First-principles data

isolated slab with 2 metal-atom layers built from bulk ferroelectric Pca21 ZrO2 in the (111) orientation, polar c axis, bare surfaces; r²SCAN on r²SCAN+rVV10 geometries (remark: not checked against measurements); E_rel of the parent crystal (reference: bulk monoclinic P21/c) 50.0 meV per cation; vacuum level step across the film (positive-polarization side minus negative-polarization side) -0.35 eV